Sr2CuZn2Sb3 (space group P6_3/mmc) / r2SCAN+rVV10 / DOS at EF with SOC: 0.018 per eV per atom
LiNdGe (space group P-62m) / r²SCAN / optical reflectivity R at 450 nm: 49 % / optical reflectivity R at 550 nm: 52 % / optical reflectivity R at 633 nm: 51 % / optical reflectivity R at 650 nm: 51 %
W5As4 (space group I4/m) / r²SCAN / ωp: 3.74 eV / rms electron group velocity at EF: 5.18 ×10⁵ m/s / resistivity–mean free path product (ρλ): 18.8 ×10⁻¹⁶ Ω m² / minimum plasma frequency: 2.59 eV / maximum plasma frequency: 5.34 eV / product of bulk resistivity and mean free path (ρ0λ) along the optimal axis: 9.12 ×10⁻¹⁶ Ω m²
PdAu4Zn (space group C2/m) / r²SCAN / DOS at EF with SOC: 0.26 per eV per atom